DFT results

crystal, symmetry, system, functional, mass-weighted displacement ΔQ between the charge states (-1/-2) [amu^½ Å], largest displacement of an atom between the charge states (-1/-2) [Å]
monoclinic HfO2, P21/c, "vanadium (V, which isn't a vacancy) on Hf's site, net spin 2 μB at charge -1 and 3 μB at charge -2", HISS, 2.06, 0.21